Simulation summary

HSE06 ΔSCF on r2SCAN geometries predicts that an In atom (with a share of the trapped electrons; neighbours O at 2.07, 2.13 and 2.21 Å; nearest metal In at 2.84 Å; 1.78 Å from the defect) at an O vacancy with one H 4.2 Å away (charge -1; as H on metal; the missing O was bonded to 2 In and 1 Zn; the metals nearest to the vacant site are In at 1.6 Å, In at 1.8 Å, Zn at 2.2 Å, Zn at 2.6 Å and In at 3.4 Å) in a-InGaZnO4 at a low density of 5.24 g/cm³ (remark: not checked against measurements; a learned potential made the glass; metals trap two of the electrons, and in HSE06 such forms are almost never as stable as charge +1; without the cell's charged background, about 0.2 eV higher per unit of positive charge) has a core-level In 3d binding-energy shift (relative to its element's mean in the defect-free film) of -0.17 eV. r2SCAN ΔSCF gives an In atom (with a share of the trapped electrons; neighbours O at 2.10, 2.15 and 2.17 Å; nearest metal In at 2.78 Å; 1.88 Å from the defect) at an O vacancy holding one H (charge -1; as H on metal; the missing O was bonded to 3 In; nearest metals In at 1.7 Å, In at 1.9 Å, In at 2.2 Å, In at 3.3 Å and In at 3.7 Å) in amorphous In-Zn oxide (In:Zn = 2:1) (remark: not checked against measurements; a learned potential made the glass; it may ionize in a larger cell; metals trap two of the electrons, and in HSE06 such forms are almost never as stable as charge +1; without the cell's charged background, about 0.2 eV higher per unit of positive charge) a core-level In 3d binding-energy shift (relative to its element's mean in the defect-free film) of -0.20 eV. r2SCAN ΔSCF predicts that an In atom (neighbours O at 2.11, 2.12, 2.21, 2.21, 2.27 and 2.32 Å; nearest metal Ga at 3.02 Å) in amorphous In-Ga-Zn-O (In:Ga:Zn = 1:3:6) (defect-free, quenched sample 6) (remark: not checked against measurements; a learned potential made the glass) has a core-level In 3d binding-energy shift (relative to its element's mean in the defect-free film) of -0.25 eV. LAK ΔSCF on r2SCAN geometries gives an In atom (with a share of the trapped electrons; neighbours O at 2.10, 2.17, 2.24, 2.37 and 2.49 Å; nearest metal In at 3.07 Å; 1.82 Å from the defect) at an O vacancy with one H 2.2 Å away (charge -1; as H on metal; the missing O was bonded to 2 In and 1 Zn; the metals nearest to the vacant site are In at 1.6 Å, In at 1.8 Å, Zn at 2.3 Å, In at 3.2 Å and In at 3.3 Å) in a-In-Zn-O (cation ratio In:Zn = 1:1) (remark: not checked against measurements; a learned potential made the glass; the structure isn't a minimum in HSE06; it may ionize in a larger cell; metals trap two of the electrons, and in HSE06 such forms are almost never as stable as charge +1; without the cell's charged background, about 0.2 eV higher per unit of positive charge) a core-level In 3d binding-energy shift (relative to its element's mean in the defect-free film) of -0.03 eV. LAK ΔSCF on r2SCAN geometries gives an In atom (with a share of the trapped electrons; neighbours O at 2.07, 2.12 and 2.21 Å; nearest metal Ga at 2.58 Å; 1.93 Å from the defect) at an O vacancy holding one H (charge -1; as H on metal; the missing O was bonded to 2 In and 2 Ga; nearest metals In at 1.9 Å, Ga at 1.9 Å, Ga at 2.1 Å, In at 2.6 Å and Ga at 3.5 Å) in amorphous In-Ga oxide (In:Ga = 2:1) (remark: not checked against measurements; a learned potential made the glass; metals trap two of the electrons, and in HSE06 such forms are almost never as stable as charge +1; without the cell's charged background, about 0.2 eV higher per unit of positive charge) a core-level In 3d binding-energy shift (relative to its element's mean in the defect-free film) of -0.38 eV. r2SCAN ΔSCF predicts that an In atom (neighbours O at 2.13, 2.15, 2.16, 2.17, 2.19 and 2.31 Å; nearest metal Ga at 2.95 Å; 2.83 Å from the defect) at interstitial H (charge +1; as a hydroxyl; nearest metals Ga at 2.5 Å, In at 2.6 Å, Ga at 2.6 Å, Ga at 2.7 Å and In at 2.8 Å) in a-In-Ga-O (cation ratio In:Ga = 1:1) (remark: not checked against measurements; a learned potential made the glass; includes a lasting rearrangement of the glass; without the cell's charged background, about 0.2 eV higher per unit of positive charge) has a core-level In 3d binding-energy shift (relative to its element's mean in the defect-free film) of 0.32 eV. HSE06 ΔSCF on r2SCAN geometries predicts that an In atom (neighbours O at 2.05, 2.11, 2.12, 2.16 and 2.19 Å; nearest metal Zn at 2.91 Å) in amorphous In-Ga-Zn-O (In:Ga:Zn = 1:4:1) (defect-free, quenched sample 8) (remark: not checked against measurements; a learned potential made the glass) has a core-level In 3d binding-energy shift (relative to its element's mean in the defect-free film) of -0.37 eV. HSE06 ΔSCF predicts that an In atom (bonded to 5 O at 2.11 to 2.38 Å; 4.4 Å from the defect's centre; 0.7 Å into the amorphous Al2O3 from the interface) at an O vacancy with added H (charge +3; 3.4 Å into the amorphous Al2O3 from the interface) in a stack of amorphous Al2O3 on an amorphous InGaZnO4 substrate (remark: atoms' shifts narrowly missed their lab check; one small model of the interface; includes a wider rearrangement of the stack; atoms move off their sites; the passivant doesn't stay bonded at the defect; the band offset between the layers probably has the wrong sign) has a core-level In 3d binding-energy shift (relative to the mean line inside the amorphous InGaZnO4 without the defect) of 0.89 eV. HSE06 ΔSCF on r2SCAN geometries predicts that an In atom (with a share of the trapped electrons; neighbours O at 2.13, 2.18, 2.23, 2.25 and 2.55 Å; nearest metal In at 2.86 Å; 4.11 Å from the defect) at an O vacancy holding one H (charge -1; as H on metal; the missing O was bonded to 3 Ga; nearest metals Ga at 1.9 Å, Ga at 2.1 Å, Ga at 2.4 Å, Ga at 2.7 Å and Ga at 3.4 Å) in a-In-Ga-O (cation ratio In:Ga = 1:2) (remark: not checked against measurements; a learned potential made the glass; it may ionize in a larger cell; metals trap two of the electrons, and in HSE06 such forms are almost never as stable as charge +1; without the cell's charged background, about 0.2 eV higher per unit of positive charge) has a core-level In 3d binding-energy shift (relative to its element's mean in the defect-free film) of -0.74 eV.